DFT results

* bare a-InGaZnO4, etch step *GaBr2 + HBr(g) → *GaBr2-Br + H (on 1 Br) (HBr splitting its H-Br bond; once the site has reacted with 2 HBr), at a site with one Ga that starts bonded to O at 1.86, O at 1.96, O at 2.01, O at 2.03 and Br at 2.36 Å, 1.16 nm² cell: r2SCAN+rVV10 (remark: one patch of a glass that a learned potential made; the path only exchanges a proton, and ends with the molecule whole; the reference surface relaxed to a lower form; the site starts with other ligands than the equation's) theoretical gap of the thin slab with its surface states (at the transition state) 1.74 eV
* hydrogen-terminated silicon (110) with one Si-H bond per top-layer atom, etch step (*Si)(*SiH)2SiH + H2O(g) + H2O(g) → (*Si)(*SiH)2Si(OH) + H2(g) + H2O(g) (H2O replacing H, with a second H2O as the proton's relay), lateral cell size: 1.25 nm²: HSE06-D3(BJ)//r2SCAN+rVV10 (remark: its k-points omit Γ, so the gap may be too wide) theoretical gap of the thin slab with its surface states (before the step) 2.51 eV, highest occupied level of the slab (before the step, relative to vacuum) -5.54 eV, lowest unoccupied level of the slab (before the step, relative to vacuum) -3.03 eV, theoretical gap of the thin slab with its surface states (at the transition state) 2.43 eV, theoretical gap of the thin slab with its surface states (after the step, with any gaseous product gone) 2.50 eV, highest occupied level of the slab (after the step, with any gaseous product gone, relative to vacuum) -5.61 eV
* β-Si3N4(0001) with 6.0 × 10¹⁴ NH2/cm² and 6.0 × 10¹⁴ NH/cm², etch step (*N)2(*NH)Si(OH) + H2O(g) → (*N)2Si(OH)2···*NH2 (H2O adding across the Si-N back bond (to *NH)), lateral cell size: 1.50 nm²: HSE06-D3(BJ)//r2SCAN+rVV10 theoretical gap of the thin slab with its surface states (before the step) 4.39 eV, highest occupied level of the slab (before the step, relative to vacuum) -5.08 eV, lowest unoccupied level of the slab (before the step, relative to vacuum) -0.69 eV, theoretical gap of the thin slab with its surface states (at the transition state) 4.48 eV, theoretical gap of the thin slab with its surface states (with the products adsorbed) 4.31 eV
* Si0.5Ge0.5(100)-(2×1), with one H on each dimer atom, etch step (*Ge)(*GeH)(*Si)SiH + F2(g) → (*GeH)(*Si)SiHF + *GeF (F2 breaking the Si-Ge back bond), at the Si that starts bonded to H at 1.49, Si at 2.36, Ge at 2.40 and Ge at 2.45 Å, whose 2.40 Å bond breaks, 1.22 nm² cell: HSE06-D3(BJ)//r2SCAN+rVV10 (remark: its k-points omit Γ, so the gap may be too wide; one random arrangement of the alloy) theoretical gap of the thin slab with its surface states (before the step) 2.07 eV, highest occupied level of the slab (before the step, relative to vacuum) -5.26 eV, lowest unoccupied level of the slab (before the step, relative to vacuum) -3.19 eV, theoretical gap of the thin slab with its surface states (after the step, with any gaseous product gone) 2.21 eV, highest occupied level of the slab (after the step, with any gaseous product gone, relative to vacuum) -5.61 eV, lowest unoccupied level of the slab (after the step, with any gaseous product gone, relative to vacuum) -3.40 eV
* bare MgO(100) slab, etch step *OH + *OH → *O + H2O(g) (H2O forming from OH and a neighbouring OH; once the site has reacted with 2 HF), lateral cell size: 1.41 nm²: HSE06-D3(BJ)//r2SCAN+rVV10 (remark: the initial surface may have a lower form) theoretical gap of the thin slab with its surface states (before the step) 4.97 eV, highest occupied level of the slab (before the step, relative to vacuum) -7.19 eV, lowest unoccupied level of the slab (before the step, relative to vacuum) -2.22 eV
* fluorinated bixbyite In2O3(111) surface with 3.4 bridging F/nm², etch step HF(g) → F (on 1 In) + H (on 1 O) (HF splitting its H-F bond, starting over In and O), lateral cell size: 1.78 nm²: HSE06-D3(BJ)//r2SCAN+rVV10 theoretical gap of the thin slab with its surface states (before the step) 2.70 eV, highest occupied level of the slab (before the step, relative to vacuum) -7.98 eV, lowest unoccupied level of the slab (before the step, relative to vacuum) -5.27 eV, theoretical gap of the thin slab with its surface states (with the products adsorbed) 2.70 eV
* hydroxylated α-Al2O3(0001), with 5.1 terminal OH and 5.1 bridging OH per nm², reaction O-H* + HfCl4 → O-HfCl3* + HCl (first ligand exchange), computational cell spanning 1.37 nm^2: HSE06-D3(BJ)//r2SCAN+rVV10 theoretical gap of the thin slab with its surface states (before the step) 6.73 eV, highest occupied level of the slab (before the step, relative to vacuum) -8.36 eV, lowest unoccupied level of the slab (before the step, relative to vacuum) -1.63 eV, theoretical gap of the thin slab with its surface states (at the transition state) 5.36 eV, theoretical gap of the thin slab with its surface states (after the step, with any gaseous product gone) 5.81 eV, highest occupied level of the slab (after the step, with any gaseous product gone, relative to vacuum) -8.07 eV
* Ge(100)-(2×1), with one H on each dimer atom, etch step (*Ge)2GeF2 + F2(g) → (*Ge)GeF3 + *GeF (F2 breaking the Ge-Ge back bond; once the site has reacted with 1 HF), 1.28 nm² cell: HSE06-D3(BJ)//r2SCAN+rVV10 (remark: its k-points omit Γ, so the gap may be too wide) theoretical gap of the thin slab with its surface states (before the step) 1.83 eV, highest occupied level of the slab (before the step, relative to vacuum) -5.45 eV, lowest unoccupied level of the slab (before the step, relative to vacuum) -3.62 eV, theoretical gap of the thin slab with its surface states (after the step, with any gaseous product gone) 1.88 eV, highest occupied level of the slab (after the step, with any gaseous product gone, relative to vacuum) -5.78 eV, lowest unoccupied level of the slab (after the step, with any gaseous product gone, relative to vacuum) -3.89 eV
* H-covered 4H-SiC(11-20), neutral Ge atom on Si's site, 1.07 nm² cell: r2SCAN+rVV10 (remark: its k-points omit Γ, so the gap may be too wide) theoretical gap of the thin slab with its surface states (with Ge in the fifth atomic layer) 3.53 eV
* a-SiO2 with 4.1 surface OH sites per nm², etch step (*O)SiF3 + H2(g) → *OH + SiHF3(g) (H2 breaking the last Si-O back bond; once the site has reacted with 2 HF), at the silicon atom originally bound to fluorine at 1.56, 1.57 and 1.57 Å and to oxygen at 1.60 Å, with the 1.60 Å bond being cleaved, 1.45 nm² slab model: HSE06-D3(BJ)//r2SCAN+rVV10 (remark: one patch of a glass that a learned potential made; one site of one small amorphous model; the surface is metastable, as it has a lower form) theoretical gap of the thin slab with its surface states (before the step) 7.52 eV, highest occupied level of the slab (before the step, relative to vacuum) -9.15 eV, lowest unoccupied level of the slab (before the step, relative to vacuum) -1.63 eV, theoretical gap of the thin slab with its surface states (at the transition state) 7.45 eV, theoretical gap of the thin slab with its surface states (after the step, with any gaseous product gone) 7.49 eV, highest occupied level of the slab (after the step, with any gaseous product gone, relative to vacuum) -9.05 eV
* bare AlN(11-20), neutral Y atom on Al's site, computational cell spanning 1.07 nm^2: HSE06-D3(BJ)//r2SCAN+rVV10 (remark: its k-points omit Γ, so the gap may be too wide) theoretical gap of the thin slab with its surface states (with Y in the fifth atomic layer) 4.77 eV, highest occupied level of the slab (with Y in the fifth atomic layer, relative to vacuum) -6.56 eV, lowest unoccupied level of the slab (with Y in the fifth atomic layer, relative to vacuum) -1.80 eV
* bare anatase TiO2(101), etch step ClF3(g) → ClF2 (on 1 O) + F (on 1 Ti) (ClF3 breaking its Cl-F bond), 1.16 nm² cell: HSE06-D3(BJ)//r2SCAN+rVV10 theoretical gap of the thin slab with its surface states (before the step) 4.04 eV, highest occupied level of the slab (before the step, relative to vacuum) -8.58 eV, lowest unoccupied level of the slab (before the step, relative to vacuum) -4.54 eV, theoretical gap of the thin slab with its surface states (with the products adsorbed) 4.01 eV
* hydroxylated monoclinic HfO2(-111), with 2.3 terminal OH and 2.3 bridging OH per nm², reaction O-H* + AlCl3 → O-AlCl2* + HCl (first ligand exchange), computational cell spanning 1.31 nm^2: HSE06-D3(BJ)//r2SCAN+rVV10 theoretical gap of the thin slab with its surface states (before the step) 5.93 eV, highest occupied level of the slab (before the step, relative to vacuum) -7.75 eV, lowest unoccupied level of the slab (before the step, relative to vacuum) -1.82 eV
* amorphous Si2N2O surface with 1.7 NH2/nm², 3.4 OH/nm² and 3.4 NH/nm², etch step (*NH)2(*O)SiF + HF(g) + HF(g) → (*NH)(*O)SiF2 + *NH2 + HF(g) (HF breaking the Si-N back bond, with a second HF as the proton's relay), starting coordination of the Si site: 1 F at 1.59 Å + 1 O at 1.64 Å + 2 N at 1.69, 1.71 Å, scissile bond 1.71 Å, A_cell = 1.18 nm²: HSE06-D3(BJ)//r2SCAN+rVV10 (remark: one patch of a glass that a learned potential made; one site of one small amorphous model; the surface is metastable, as it has a lower form) theoretical gap of the thin slab with its surface states (before the step) 5.19 eV, highest occupied level of the slab (before the step, relative to vacuum) -6.20 eV, lowest unoccupied level of the slab (before the step, relative to vacuum) -1.01 eV
* (OH + H)/AlN(10-10) (1 OH per top Al site, 1 H per top N site), etch step *Al + *OH + HCl(g) → *Al-Cl + H2O(g) (HCl turning OH into H2O), lateral cell size: 0.93 nm²: HSE06-D3(BJ)//r2SCAN+rVV10 (remark: the surface is metastable, as it has a lower form) theoretical gap of the thin slab with its surface states (before the step) 5.85 eV, highest occupied level of the slab (before the step, relative to vacuum) -7.55 eV, lowest unoccupied level of the slab (before the step, relative to vacuum) -1.69 eV, theoretical gap of the thin slab with its surface states (after the step, with any gaseous product gone) 5.89 eV, highest occupied level of the slab (after the step, with any gaseous product gone, relative to vacuum) -7.88 eV, lowest unoccupied level of the slab (after the step, with any gaseous product gone, relative to vacuum) -1.99 eV
* (OH + H)/GaN(10-10) (1 OH per top Ga site, 1 H per top N site), etch step *Ga + *NH2 + HF(g) → *Ga-F + NH3(g) (HF turning NH2 into NH3; once the site has reacted with 1 HF), lateral cell size: 0.99 nm²: r2SCAN+rVV10 theoretical gap of the thin slab with its surface states (before the step) 2.89 eV, theoretical gap of the thin slab with its surface states (after the step, with any gaseous product gone) 2.87 eV
* H-terminated 4H-SiC(000-1), neutral As atom on Si's site, computational cell spanning 0.98 nm^2: HSE06-D3(BJ)//r2SCAN+rVV10 (remark: a state is metallic, and so sensitive to the k-mesh; a structure isn't fully relaxed; its electronic state is in doubt; its k-points omit Γ, so the gap may be too wide) theoretical gap of the thin slab with its surface states (with As in the second atomic layer) 0.00 eV